{"compound": "PdRb2Br4Cl2", "space_group": "#139", "method": "r2SCAN+rVV10", "conduction-band effective mass [m_0]": 0.52}
{"compound": "Sr-Pd-Zn compound SrPd3Zn9", "space_group": "#12", "method": "r²SCAN", "imaginary part of the interband dielectric function at 3 eV": 8.0, "imaginary part of the interband dielectric function at 5 eV": 4.9}
{"compound": "KBrF6 (potassium hexafluorobromate)", "space_group": "#166", "method": "r²SCAN", "modulus of rigidity [GPa]": 9.5, "Young's modulus E [GPa]": 24.7, "Poisson's ratio σ": 0.30, "crystallographic density D_x [g/cm³]": 3.20, "bulk modulus [GPa]": 20.9, "elastic anisotropy index Aᵁ": 0.56}
{"compound": "Ca2Co7P4", "space_group": "Pmn21", "method": "r²SCAN", "number of 3d electrons per cobalt atom in filled states": 8.0, "occupied Co 3d band centre relative to E_F [eV]": -2.04, "number of 3p electrons per phosphorus atom in filled states": 4.0, "occupied P 3p band centre relative to E_F [eV]": -4.89}